We ran DFT (PBE) on ordered GaP₀.₅As₀.₅ (No. 115) and found that its min. optical phonon freq. at Γ (imag. as negative) is 71.40 cm^-1.